Formula; Space group; Case; Method; Remark; Substitution energy [eV]
calcium vanadium oxide CaV2O5; P2_1/m; barium-on-calcium substitution, substituted fraction x = 1/4; r2SCAN; -; 0.48
rutile SnO2; P42/mnm; Se substituting for Sn, 1 in 8; r2SCAN; -; 4.98
scandium nickel boride Sc2Ni6B; Fm-3m; gallium-on-boron substitution, substituted fraction x = 1/4; HSE06; -; 1.36
intermetallic Ti5Ru6Zn; C2/m; niobium-on-titanium substitution (site 2 of 3), substituted fraction x = 1/10; PBEsol; -; 0.54
magnesium platinum silicide Mg2Pt3Si; R-3m; calcium-on-magnesium substitution, substituted fraction x = 1/8; LAK; doubtful: it includes the strain energy of another functional's geometry; -0.61
Cd3 Se3 Te1 Zn1; R3m; arsenic-on-tellurium substitution, substituted fraction x = 1/4; PBEsol; -; 1.41
intermetallic RhAl3; P4_2/mnm; gallium-on-aluminum substitution (2-fold site), substituted fraction x = 1/24; HSE06; -; 0.14
As2 In4 N1 P1; Pm; cadmium-on-indium substitution (site 1 of 4), substituted fraction x = 1/16; PET-OMat-S (machine-learned potential); -; 0.77
Ge5 Te1 Y8; I-4; nickel-on-germanium substitution (site 1 of 2), substituted fraction x = 1/10; LDA; doubtful: it includes the strain energy of another functional's geometry; 1.85
intermetallic La6Rh2CoAu; R3; platinum-on-rhodium substitution (next to 1 Au and 6 La), substituted fraction x = 1/8; PET-OMat-S (machine-learned potential); -; -0.73
KNbO3; Amm2; Ca substituting for K, 1 in 6; r2SCAN; -; -1.82
intermetallic VMoPtNi; Pmmm; iron-on-vanadium substitution, substituted fraction x = 1/8; PBEsol; -; 0.92
Ac1 I1 O2 Sr1; I4mm; tellurium-on-iodine substitution, substituted fraction x = 1/5; SevenNet-0 (machine-learned potential); -; 1.21
C11b Cr2Al; I4/mmm; silicon-on-chromium substitution, substituted fraction x = 1/18; SCAN+rVV10; doubtful: it includes the strain energy of another functional's geometry; 0.22
Ge1 Si1; Pmmn; bismuth-on-silicon substitution, substituted fraction x = 1/16; WC; doubtful: it includes the strain energy of another functional's geometry; 1.30
N3 P1 Zn2; Cmc2_1; tin-on-phosphorus substitution, substituted fraction x = 1/6; HSE06; doubtful: a missing or small moment may come from starting with too little spin, or none; 5.79
intermetallic CaLaPt4Sn2; P-6m2; lead-on-tin substitution, substituted fraction x = 1/8; r2SCAN; -; 0.75
platinum telluride PtTe; R-3m; tungsten-on-platinum substitution, substituted fraction x = 1/14; r2SCAN+rVV10; -; 1.88
La1 Ni1 Rh1 Sb1 Sn1; Cmme; bismuth-on-antimony substitution, substituted fraction x = 1/6; rev-vdW-DF2; doubtful: it includes the strain energy of another functional's geometry; 0.99
cobalt zirconium silicide Co2ZrSi2; I4/mmm; gold-on-cobalt substitution, substituted fraction x = 1/10; PBEsol; -; 1.66
BiGaO3; Pcca; Hf substituting for Bi, 1 in 8; HSE06; doubtful: it includes the strain energy of another functional's geometry; -4.56
D019 WCo3; -; titanium-on-tungsten substitution, substituted fraction x = 1/6; PET-OMat-S (machine-learned potential); -; -0.90
strontium iron cobalt oxide Sr3Fe2CoO9; P-3m1; calcium-on-strontium substitution (site 2 of 2), substituted fraction x = 1/9; r2SCAN+rVV10; -; 0.23
CaLa4Se5; I4/m; Cl substituting for Se (next to 1 Ca and 5 La), 1 in 15; PBEsol; -; 0.64